DFT results

Crystal; Functional; Remark; Result
abstraction reaction SiHCl3 + CF3 → SiCl3 + CHF3 in the gas phase; PW6B95-D3(BJ)//ωB97X-D3(BJ); -; heat of reaction ΔH at 298 K -59.6 kJ/mol
the gas-phase protolysis Co(CH2CHCH2)(CO)3 + HCl → CoCl(CO)3 + CH3CHCH2; ωB97M-V//ωB97X-D3(BJ); this method missed its lab check on transition metals' reaction enthalpies; "heat of reaction ΔH at 298 K -82.9 kJ/mol; Gibbs free energy of reaction at 100 °C and 1 bar -109.9 kJ/mol; Gibbs free energy of reaction at 200 °C and 1 bar -116.7 kJ/mol; Gibbs free energy of reaction at 300 °C and 1 bar -123.3 kJ/mol; Gibbs free energy of reaction at 400 °C and 1 bar -129.8 kJ/mol"
gas-phase reaction CH3CHCHCCH → CH3CHCCCH + H; optB88-vdW//PBE0-D3(BJ); not checked against measurements; ΔH_rxn at 298 K 397.2 kJ/mol
gas-phase protolysis Ru(CH3)Cp(CO)2 + CH3OH → Ru(CH3O)Cp(CO)2 + CH4; r2SCAN-D4//ωB97X-D3(BJ); the same calculation in ωB97M-V missed its lab check on transition metals' reaction enthalpies; heat of reaction ΔH at 298 K -8.0 kJ/mol